gaseous InH3(PH3), name: trihydrido(phosphine)indium | ωB97X-D3(BJ) | In partial atomic charge (Hirshfeld): 0.25 e | Hirshfeld net atomic charge of each hydrogen atom bonded only to the central indium atom: -0.16 e | net charge on coordinated phosphine from Hirshfeld population analysis: 0.24 e
gaseous InMe(OiPr)⁺, singlet, cation of: isopropoxo(methyl)indium | ωB97X-D3(BJ) | In partial atomic charge (Hirshfeld): 0.95 e | net Hirshfeld charge on the Me ligand: 0.07 e | sum of Hirshfeld atomic charges over the isopropoxido ligand: -0.03 e
gaseous InCl3(py)⁺, doublet, cation of: trichloro(pyridine)indium | ωB97X-D3(BJ) | In partial atomic charge (Hirshfeld): 0.67 e | minimum Hirshfeld charge on a single Cl atom: -0.15 e | most positive Hirshfeld charge on a single Cl atom: 0.01 e | Hirshfeld charge on the pyridine ligand: 0.47 e | In Hirshfeld spin population: 0.01 | lowest Hirshfeld spin population on a single Cl atom: 0.00
gaseous In(C5Me5)⁻, doublet, anion of: (pentamethylcyclopentadienyl)indium | ωB97X-D3(BJ) (remark: the ion is at best metastable) | In partial atomic charge (Hirshfeld): -0.22 e | Hirshfeld charge on the pentamethylcyclopentadienyl ligand: -0.78 e | In Hirshfeld spin population: 0.80 | Hirshfeld spin population on the pentamethylcyclopentadienyl ligand: 0.19
gaseous InBr3(NCMe), name: (acetonitrile)tribromoindium | ωB97X-D3(BJ) | In partial atomic charge (Hirshfeld): 0.48 e | Hirshfeld charge on each Br atom: -0.25 e | Hirshfeld charge on the acetonitrile ligand: 0.26 e
gaseous InMePh, name: methyl(phenyl)indium | ωB97X-D3(BJ) | In partial atomic charge (Hirshfeld): 0.37 e | net Hirshfeld charge on the Me ligand: -0.18 e | Hirshfeld charge on the phenyl ligand: -0.20 e | In Hirshfeld spin population: 0.71 | net Hirshfeld spin population (α − β) on Me: 0.15 | Hirshfeld spin population on the phenyl ligand: 0.14
gaseous In(C5Me5), name: (pentamethylcyclopentadienyl)indium | ωB97X-D3(BJ) | In partial atomic charge (Hirshfeld): 0.18 e | Hirshfeld charge on the pentamethylcyclopentadienyl ligand: -0.18 e
gaseous InMe2(OH), name: hydroxodimethylindium | ωB97X-D3(BJ) | In partial atomic charge (Hirshfeld): 0.67 e | Hirshfeld charge per methyl ligand: -0.17 e | Hirshfeld partial charge of the OH fragment: -0.33 e
gaseous InMe2(NMe3), name: dimethyl(trimethylamine)indium | ωB97X-D3(BJ) | In partial atomic charge (Hirshfeld): 0.24 e | Hirshfeld charge per methyl ligand: -0.23 e | Hirshfeld charge on the trimethylamine ligand: 0.23 e | In Hirshfeld spin population: 0.71 | Hirshfeld spin population on each methyl ligand: 0.11 | Hirshfeld spin population on the trimethylamine ligand: 0.06
gaseous InO⁻, singlet, anion of: indium monoxide | ωB97X-D3(BJ) | In partial atomic charge (Hirshfeld): -0.25 e | O partial atomic charge (Hirshfeld): -0.75 e
gaseous InHEt2, name: diethylhydridoindium | ωB97X-D3(BJ) | In partial atomic charge (Hirshfeld): 0.52 e | Hirshfeld partial charge on the terminal hydrogen bound to the central indium: -0.17 e | Hirshfeld charge on each ethyl group: -0.18 e
gaseous InBr3(py)⁻, doublet, anion of: tribromo(pyridine)indium | ωB97X-D3(BJ) | In partial atomic charge (Hirshfeld): 0.48 e | Hirshfeld charge on each Br atom: -0.34 e | Hirshfeld charge on the pyridine ligand: -0.49 e | In Hirshfeld spin population: 0.02 | Hirshfeld atomic spin population of each Br: 0.00 | Hirshfeld spin population on the pyridine ligand: 0.98
gaseous InMe(SMe), name: (methanethiolato)(methyl)indium | ωB97X-D3(BJ) | In partial atomic charge (Hirshfeld): 0.38 e | net Hirshfeld charge on the Me ligand: -0.16 e | Hirshfeld charge on the methanethiolato ligand: -0.22 e | In Hirshfeld spin population: 0.66 | net Hirshfeld spin population (α − β) on Me: 0.18 | Hirshfeld spin population on the methanethiolato ligand: 0.16
gaseous In(OMe), name: methoxoindium | ωB97X-D3(BJ) | In partial atomic charge (Hirshfeld): 0.37 e | Hirshfeld charge of the OMe group: -0.37 e
gaseous InHMeCl⁺, doublet, cation of: chlorohydrido(methyl)indium | ωB97X-D3(BJ) | In partial atomic charge (Hirshfeld): 0.84 e | Hirshfeld partial charge on the terminal hydrogen bound to the central indium: -0.01 e | net Hirshfeld charge on the Me ligand: 0.26 e | Cl partial atomic charge (Hirshfeld): -0.09 e | In Hirshfeld spin population: 0.15 | Hirshfeld spin on the terminal H bound directly to the central In: 0.06
gaseous InCl(OMe), name: chloro(methoxo)indium | ωB97X-D3(BJ) | In partial atomic charge (Hirshfeld): 0.55 e | Cl partial atomic charge (Hirshfeld): -0.28 e | Hirshfeld charge of the OMe group: -0.27 e | In Hirshfeld spin population: 0.65 | Cl Hirshfeld spin population: 0.14 | Hirshfeld spin population on the methoxo ligand: 0.21